{"compound": "Al diffusion along the Σ7 (321)[-111] symmetric tilt grain boundary in bcc Mo", "method": "RPBE", "remark": "the same calculation in r2SCAN missed its lab check", "energy difference between substitutional Al and the most stable state of Al there [eV]": 0.00, "energy of the Al_Mo–v_Mo pair above the most favourable Al configuration there [eV]": 1.38, "energy difference between the Al interstitial or interstitialcy and the most stable state of Al there [eV]": 1.35}
{"compound": "aluminum diffusion along the coincidence-site-lattice interface between rhodium (111) and titanium-terminated TiN(111)", "system": "16:13 supercell match, relative rotation 13.9°, with the strain (-0.4% and -0.4%) applied to TiN", "method": "DFT-PBEsol", "remark": "the same calculation in r2SCAN missed its lab check; an idealized interface", "energy difference between substitutional Al and the most stable state of Al there [eV]": 0.00}
{"compound": "Al diffusion along the coincidence interface of Cu(111) with Ta-terminated trigonal Ta2N(0001)", "system": "13:9 supercell match, relative rotation 13.9°, with the strain (-1.2% and -1.2%) applied to Ta2N", "method": "DFT-PBEsol", "remark": "the same calculation in r2SCAN missed its lab check; an idealized interface", "energy difference between substitutional Al and the most stable state of Al there [eV]": 0.00, "energy of the Al_Cu–v_Cu pair above the most favourable Al configuration there [eV]": 0.29}
{"compound": "Al grain-boundary diffusion in the (20-21)[1-210] symmetric tilt GB of HCP Ru", "method": "DFT-PBEsol", "remark": "the same calculation in r2SCAN missed its lab check", "energy difference between substitutional Al and the most stable state of Al there [eV]": 0.00, "energy of the Al_Ru–v_Ru pair above the most favourable Al configuration there [eV]": 1.94}